Simulation summary

Calculations on Ag on the Si site at the Σ11 (113)[1-10] symmetric tilt grain boundary in fluorite CoSi2 (substituting for Si 1.6 Å from the boundary plane, one solute atom per 0.94 nm²) with r2SCAN (remark: not checked against measurements) yield an E_seg vs. substitutional solute in bulk CoSi2 (E_seg < 0: segregation favored) of -1.09 eV.